Simulation summary

Au2SnBi [P-6m2] by DFT (PBEsol) → average vF 8.285 10⁵ m/s, energy relative to the Cm phase 16.33 meV per atom
tetragonal Nb2MnFeIr2Al2 [P-4m2, tetragonal] by DFT-LDA → electronic DOS in a window of about ±0.2 eV centered on the Fermi energy 0.305 states/eV per atom, DOS spin polarization near EF 65.00 %, largest on-site spin moment 1.027 Bohr magnetons
tetragonal Hf2FeMg [P4/mmm, tetragonal] by DFT (PBEsol) (remark: without LO-TO splitting) → maximum zone-center phonon frequency (no LO-TO splitting) 216 cm-1
Ir2Co5Ni3 [P3m1] by PET-OMat-S (machine-learned potential) → E_form 0.05 eV/atom